DFT results

Calculations on Ag at the (210)[001] Σ5 STGB of bcc Mo (substitutional solute on the Mo site, 1.13 atoms nm⁻²) with LAK + Landauer transport (remark: the same calculation in r2SCAN missed its lab check on pure metals' clean boundaries; may not be converged) yield a ΔRA relative to the clean boundary of 0.071 fΩ m², an areal resistance of 1.06 fΩ m², a 1 − T̄ (T̄ = mean electron transmission probability) of 55.3 % and a Landauer G/A of 0.5209 ×10¹⁵ S/m². Calculations on Mn at the Σ9 (221)[1-10] symmetric tilt grain boundary in fcc Ir (substituting for Ir, 2.25 solute atoms per nm²) with r2SCAN + Landauer transport (remark: this method missed its lab check on pure metals' clean boundaries; what a magnetic solute adds depends strongly on the functional; may not be converged) yield a ΔRA relative to the clean boundary of 0.131 fΩ m², an areal resistance of 0.766 fΩ m², a 1 − T̄ (T̄ = mean electron transmission probability) of 60.0 % and a Landauer G/A of 0.7836 ×10¹⁵ S/m². Calculations on the CsCl-type NiAl Σ3 (112)[1-10] symmetric tilt boundary with W replacing Al (solute coverage 2.49 atoms/nm²) with PBEsol + Landauer transport (remark: the same calculation in r2SCAN missed its lab check on pure metals' clean boundaries; may not be converged) yield a ΔRA relative to the clean boundary of 0.543 fΩ m², an areal resistance of 0.824 fΩ m², a 1 − T̄ (T̄ = mean electron transmission probability) of 46.4 % and a Landauer G/A of 0.5628 ×10¹⁵ S/m². With LAK + Landauer transport, we obtain for N at the Σ5 (001) twist grain boundary in fcc Cu (interstitial, 3.13 solute atoms per nm²) (remark: the same calculation in r2SCAN missed its lab check on pure metals' clean boundaries; may not be converged) a ΔRA relative to the clean boundary of 0.462 fΩ m², an areal resistance of 0.618 fΩ m², a 1 − T̄ (T̄ = mean electron transmission probability) of 40.5 % and a Landauer G/A of 0.6559 ×10¹⁵ S/m².